theta-aluminum(III) oxide, pair made of a Si substitutional on Al and an O monovacancy, charge 0, spin 1/2, on the Al site with 4 O at a mean 1.77 Å and the O site with 3 Al at a mean 1.79 Å, about C1 symmetry, nucleus: O with 4 Al at 1.79 to 2.01 Å, 2.01 Å from the atom with the most spin by DFT-HSE06 -> spin-up minus spin-down p occupation in the atom's PAW sphere 0.023 electrons